At the r2SCAN level, Hf3ZrC2 [R-3m] shows a shear modulus of elasticity of 67 GPa and a tensile modulus of 172 GPa.